First-principles data

compound, symmetry, system, functional, remark, result
clean (110) surface of tantalum, -, "W atom (in Cl4W; bonded to 4 Cl, and to 4 Ta of the surface) of the adsorbed product of the step WCl5 → WCl4* + Cl*, adsorbed at a surface density of 0.81 × 10¹⁴ per cm²", RPBE ΔSCF on r²SCAN+rVV10 geometries, "its lab check passed, but had no case like this; its calibration, in a metal, may not carry over; the product may have lower forms; less sure for a transition metal in a compound", W 4f7/2 core-level binding energy relative to EF (calibrated against one experimental peak) 31.12 eV
adsorbate-free Ru(10-10), -, "etch step HF(g) → F (on 1 Ru) + H (on 3 Ru) (HF breaking its H-F bond), cell area 0.92 nm²", transition-state theory on rev-vdW-DF2//r²SCAN+rVV10, not checked against measurements; its electronic state is in doubt; r2SCAN+rVV10's magnetism here may be an artefact, "lg(r/s⁻¹) per free surface site at 600 °C, starting from the gas at a pressure of 1 Torr 4.5; lg(k/s⁻¹) at 25 °C, reactant already adsorbed 10.5; lg(k/s⁻¹) at 250 °C, reactant already adsorbed 11.2; lg(k/s⁻¹) at 600 °C, reactant already adsorbed 11.6"
a single Co adatom on two layers of pseudomorphic Nb on Mo(110), -, -, PBEsol, the same calculation in r2SCAN+rVV10 missed its lab check on metal adatoms; functionals disagree on its spin; the added element's arrangement is assumed, Eb of the adatom relative to the free atom (negative = bound) -4.965 eV
MgO, Fm-3m, "Pd on Mg's site, charge +1, spin 1/2, about D4h symmetry, nucleus: Mg with 6 O at 2.05 to 2.11 Å, 4.26 Å from the atom with the most spin, mean of 2 alike", DD-PBE0 on HSE06 geometries, the isotropic part lacks core polarization, ²⁵Mg Fermi contact term a_iso -3.38 MHz; anisotropic ²⁵Mg hyperfine coupling constant b (A∥ = a + 2b) -0.51 MHz
cyclo[CCH2CH2CHCCH2CHCH](ads) + O(ads) → cyclo[CCH2CHCHCCH2CHCH](ads) + OH(ads) on Rh(100), -, -, rev-vdW-DF2, this method missed its lab check, activation energy relative to the separately adsorbed reactants 1.13 eV
an O vacancy near the interface of orthorhombic Hf0.5Zr0.5O2(100) on amorphous Al2O3, -, "2.9 Å into the amorphous Al2O3 from interface 2, at a site bonded to 3 Al", r2SCAN, one site in one model; a lower structure may be missing; the same calculation in HSE06 missed its lab check, "effective correlation energy U (negative for negative-U behavior), charge state +1 -1.58 eV"
fragmentation of surface-bound Ni(CO)4 into surface-bound Ni(CO)3 and CO on NiAl(110) with Al/Ni termination and a pre-existing Ni adlayer of 22.4 atoms nm⁻², -, A = 0.94 nm², rev-vdW-DF2, this method missed its lab check on clean surfaces' barriers; the clean surface was searched harder than the layer; the clean surface's value is doubtful, "transition-state destabilisation relative to the clean surface, both energies referenced to the gas (positive = less stable) -0.68 eV"
isolated slab with 6 metal-atom layers built from bulk P42/nmc Hf0.5Zr0.5O2 in the (101) orientation, -, "indexed on a 3.6 × 3.6 × 5.2 Å cell, Hf and Zr in alternate planes, bare, 2 Sm for Hf and 1 O vacancy per 45 Å² cell, dopants in the outermost cation layer", one-shot HSE06 on r²SCAN+rVV10 orbitals and geometries, the same calculation in r2SCAN+rVV10 missed its lab check; the doped film is only metastable; the doped film is only metastable with the dopants in the middle; includes a rearrangement of a face with the dopants in the middle, E_seg relative to the middle of the film (negative means favorable) -0.817 eV per Sm
In-Ga-O in the amorphous phase (In:Ga at. ratio 3:1), -, "In atom (neighbours O at 2.07, 2.11, 2.22 and 2.32 Å; H at 1.97 Å; nearest metal In at 3.33 Å; 1.97 Å from the defect) at an O vacancy holding one H (charge -1; as H on metal; the missing O was bonded to 4 In; nearest metals In at 2.0 Å, In at 2.3 Å, In at 2.3 Å, In at 2.3 Å and In at 3.6 Å)", HSE06 ΔSCF on r²SCAN geometries, "not checked against measurements; a learned potential made the glass; it may ionize in a larger cell; metals trap two of the electrons, and in HSE06 such forms are almost never as stable as charge +1; without the cell's charged background, about 0.2 eV higher per unit of positive charge", XPS chemical shift ΔEb of the In 3d level relative to its mean in the defect-free film 0.53 eV
a-InGaZnO (In:Ga:Zn = 2:3:1), -, "O atom (neighbours Ga at 1.84 Å (which has 4 O), Ga at 1.84 Å (5 O), In at 2.21 Å (6 O)), defect-free, melt-quenched sample 2, broadened by 1 eV, energy scale aligned to the experimental peak of ZnO", r²SCAN with a full core hole, such values missed their lab check; a learned potential made the glass, "rising-edge energy at 0.25 Mb in the O K-edge absorption spectrum 532.11 eV; O K-edge XAS centroid (528–548 eV) 538.74 eV; O K-edge NEXAFS peak position (1st of 3) 533.8 eV; E_peak (O K-edge XAS, 2nd of 3 peaks) 538.2 eV; O K-edge absorption peak energy (3rd of 3 peaks) 541.0 eV"
a-InGaZnO (In:Ga:Zn = 3:2:1), -, "O atom (neighbours Ga at 1.85 Å (which has 5 O), In at 2.11 Å (6 O), In at 2.20 Å (6 O)), defect-free, melt-quenched sample 7, broadened by 1 eV, energy scale aligned to the experimental peak of ZnO", r²SCAN with a full core hole, such values missed their lab check; a learned potential made the glass, "rising-edge energy at 0.25 Mb in the O K-edge absorption spectrum 531.40 eV; O K-edge XAS centroid (528–548 eV) 538.58 eV; O K-edge NEXAFS peak position (1st of 2) 533.9 eV; E_peak (O K-edge XAS, 2nd of 2 peaks) 538.3 eV"
"bare, unpassivated amorphous Al2O3", -, "intact adsorbed WF6, adsorbed at a surface density of 0.90 × 10¹⁴ per cm²", r²SCAN on r²SCAN+rVV10 geometries, "one small patch, and a learned potential made the glass; partly dissociated, with a bond stretched by over 18%; at best metastable, as a reacted form is lower", E_vac(with adsorbate) − E_vac(without adsorbate) 0.36 eV
4H-SiC, P63mc, "Si on C's site next to interstitial F, in its lowest form at each charge", HSE06, not checked against measurements, "relaxation volume ΔV_rel of the +3 charge state, Fermi energy at the valence band edge 17.2 Å3; trace of the relaxation volume tensor for q = +3, EF at the CBM 18.3 Å3; rate of change of the formation energy with equibiaxial tensile strain in (001), charge +3, Fermi level at the top of the valence band -747 meV/%; strain derivative of the defect formation energy for uniaxial stress along [100] (tensile strain positive), charge state +3, EF at the VBM, minimum over defect orientations -312 meV/%; upper limit over orientations of the formation energy vs. tensile strain slope, uniaxial stress along [100], charge +3, Fermi energy at the valence band edge -263 meV/%"
GaN (gallium nitride), -, "interstitial Ru, net charge 0 e", r2SCAN, the ground state's spin is unsure, Bader charge of one N atom 4.1 Å from the defect center -1.61 e
monoclinic zirconia, "P21/c, monoclinic", "substitutional vanadium on the Zr site, net magnetization 1 μB (q = 0), 2 μB (q = -1)", HISS, "the carrier changes its orbital on the way; the host also self-traps holes; such barriers missed their lab check, and real ones can be far lower", Marcus barrier for valence-band hole capture by the -1 charge state 0.26 eV
amorphous GeS2, -, "reaction Ge-S + HCl → Ge-Cl + H-S of one molecule with one Ge-S bond, at one 2.22 Å bond picked as typical, with the attacked Ge bonded to 4 S, and the leaving S to 2 Ge at an angle of 106° to the bond", PBE0-D3(BJ) on r²SCAN+rVV10 geometries, a learned potential made the glass, "calculated Γ-point band gap of the cell before the molecule is introduced 3.00 eV; calculated cell bandgap at the Γ point with the molecule adjacent, prior to reaction 3.04 eV; calculated E_LUMO − E_HOMO at Γ for the TS cell 2.96 eV; calculated Γ-point electronic gap of the cell in the reaction's final state 3.08 eV"